PBEsol ΔSCF on r2SCAN+rVV10 geometries predicts that a Cl atom (bonded to 3 Rh of the surface) of the adsorbed product of the step TaCl5 → TaCl4* + Cl* on bare Rh(111) (coverage 1.01 per nm²) (remark: not checked against measurements; the product may have lower forms) has a ΔEB(Cl 2p3/2) + Φ(adsorbate-free surface), relative to the average over 5 Cl bonded to Ta in gaseous TaCl5 of -2.02 eV.
PBEsol ΔSCF on r2SCAN+rVV10 geometries predicts that a Cl atom (bonded to In of the surface) of the adsorbed product of the step TiCl4 → TiCl3* + Cl* on bare InP(110) surface (surface coverage 0.68 nm⁻²) (remark: not checked against measurements; the product may have lower forms) has a ΔBE(Cl 2p3/2) vs. Cl bonded to Ti in TiCl4(g) of -3.45 eV.
HSE06 ΔSCF on r2SCAN+rVV10 geometries gives a Cl atom (bonded to Ti, and to Zr of the surface; one of 2 alike) of intact adsorbed TiCl4 on hydroxylated m-ZrO2(-111) at a bridging OH coverage of 4.5 nm⁻² (surface coverage 0.75 nm⁻²) (remark: not checked against measurements; a bond of the surface opens) a ΔBE(Cl 2p3/2) vs. Cl bonded to Ti in TiCl4(g) of -2.68 eV.
PBEsol ΔSCF on r2SCAN+rVV10 geometries gives a Cl atom (bonded to Mo; one of 2 alike) of intact adsorbed MoO2Cl2 on (0001)-oriented AlN with three-quarters of a monolayer of fluorine atoms, referenced to the topmost aluminum layer (surface coverage 1.00 nm⁻²) (remark: not checked against measurements; the slab has an unscreened polarization field; a bond of the surface opens; less sure, as electrons probably drifted into a level that the hole pulls down) a ΔBE(Cl 2p3/2) vs. Cl bonded to Mo in MoO2Cl2(g) of -0.70 eV.
r2SCAN ΔSCF on r2SCAN+rVV10 geometries gives a Cl atom (bonded to 2 Hf of the surface) of the adsorbed product of the step ZrCl4 → ZrCl3* + Cl* on pristine (-111) facet of m-HfO2 (surface coverage 0.76 nm⁻²) (remark: not checked against measurements; the product may have lower forms) a ΔBE(Cl 2p3/2) vs. Cl bonded to Zr in ZrCl4(g) of -2.58 eV, an initial-state term of ΔEB(Cl 2p3/2) relative to Cl attached to Zr in ZrCl4 gas of -1.32 eV and a final-state relaxation contribution to the Cl 2p3/2 chemical shift from chlorine bonded to zirconium in the free ZrCl4 molecule of -1.26 eV.